[r2SCAN] BaEr2ZnO5 [Pnma]: 2p orbital population per O atom (occupied states) = 5.1, band center ε_2p − E_VBM of occupied O states = -2.16 eV
[r2SCAN] Ti5Si2Te [I4/mcm]: 3d orbital population per Ti atom (occupied states) = 3.1, mean energy of the filled titanium 3d states measured from the Fermi level = -1.42 eV, 3p orbital population per Si atom (occupied states) = 3.1, mean energy of the filled silicon 3p states measured from the Fermi level = -3.18 eV, 5s orbital population per Te atom (occupied states) = 1.6, mean energy of the filled tellurium 5s states measured from the Fermi level = -13.14 eV
[r²SCAN+rVV10] C3H7O8Yb [P-1]: 5d orbital population per Yb atom (occupied states) = 1.1, band center ε_5d − E_VBM of occupied Yb states = -3.81 eV, 4f orbital population per Yb atom (occupied states) = 13, band center ε_4f − E_VBM of occupied Yb states = -1.19 eV, 1s orbital population per H atom (occupied states) = 0.6, band center ε_1s − E_VBM of occupied H states = -6.13 eV
[r2SCAN] Mn₅Pd₄Au intermetallic [P4/mmm, tetragonal]: 3d orbital population per Mn atom (occupied states) = 5.4, mean energy of the filled manganese 3d states measured from the Fermi level = -3.83 eV, 4d orbital population per Pd atom (occupied states) = 9.4, mean energy of the filled palladium 4d states measured from the Fermi level = -3.77 eV, 5d orbital population per Au atom (occupied states) = 9.7, mean energy of the filled gold 5d states measured from the Fermi level = -5.27 eV
[r²SCAN+U] Ba2CoPdO6 [C2/m]: 2p orbital population per O atom (occupied states) = 5.1, mean energy of the filled oxygen 2p states measured from the Fermi level = -2.52 eV
[r²SCAN+U] K₂Cu₃CoF₁₂ (potassium copper cobalt fluoride) [P1̄, triclinic]: 3p orbital population per K atom (occupied states) = 6.0, band center ε_3p − E_VBM of occupied K states = -10.57 eV, 3d orbital population per Cu atom (occupied states) = 8.9, band center ε_3d − E_VBM of occupied Cu states = -3.76 eV, 3d orbital population per Co atom (occupied states) = 6.6, band center ε_3d − E_VBM of occupied Co states = -5.09 eV
[r2SCAN] SrRh₆Ge₄ (strontium rhodium germanide) [P6̄m2, hexagonal]: 4d orbital population per Rh atom (occupied states) = 8.4, mean energy of the filled rhodium 4d states measured from the Fermi level = -2.49 eV, 4s orbital population per Ge atom (occupied states) = 1.4, mean energy of the filled germanium 4s states measured from the Fermi level = -9.26 eV, 4p orbital population per Ge atom (occupied states) = 2.7, mean energy of the filled germanium 4p states measured from the Fermi level = -3.89 eV
[r2SCAN] BaPb₄Zr₂Ti₃O₁₅ [Pm, monoclinic]: 4d orbital population per Zr atom (occupied states) = 1.8, band center ε_4d − E_VBM of occupied Zr states = -3.31 eV, 3d orbital population per Ti atom (occupied states) = 2.0, band center ε_3d − E_VBM of occupied Ti states = -3.25 eV, 2p orbital population per O atom (occupied states) = 4.9, band center ε_2p − E_VBM of occupied O states = -2.39 eV
[r2SCAN] Nb₃VC₂As₂ [P3m1, trigonal]: 4d orbital population per Nb atom (occupied states) = 4.1, mean energy of the filled niobium 4d states measured from the Fermi level = -3.79 eV, 3d orbital population per V atom (occupied states) = 3.9, mean energy of the filled vanadium 3d states measured from the Fermi level = -2.81 eV, 2p orbital population per C atom (occupied states) = 3.2, mean energy of the filled carbon 2p states measured from the Fermi level = -4.66 eV
[r²SCAN+rVV10] C₉H₁₀AgClN₆O₄ [P1̄, triclinic]: 4d orbital population per Ag atom (occupied states) = 9.8, band center ε_4d − E_VBM of occupied Ag states = -2.01 eV, 2p orbital population per C atom (occupied states) = 2.5, band center ε_2p − E_VBM of occupied C states = -5.74 eV, 2p orbital population per O atom (occupied states) = 4.7, band center ε_2p − E_VBM of occupied O states = -3.90 eV
[r2SCAN] LaHgO2Cl [P21/m]: 2p orbital population per O atom (occupied states) = 4.9, band center ε_2p − E_VBM of occupied O states = -1.59 eV, 3p orbital population per Cl atom (occupied states) = 5.5, band center ε_3p − E_VBM of occupied Cl states = -1.73 eV
[r2SCAN] Ce₂NiB₁₀ (cerium nickel boride) [Pbam, orthorhombic]: 5d orbital population per Ce atom (occupied states) = 1.9, mean energy of the filled cerium 5d states measured from the Fermi level = -4.20 eV, 4f orbital population per Ce atom (occupied states) = 1.1, mean energy of the filled cerium 4f states measured from the Fermi level = -0.73 eV, 3d orbital population per Ni atom (occupied states) = 8.6, mean energy of the filled nickel 3d states measured from the Fermi level = -3.02 eV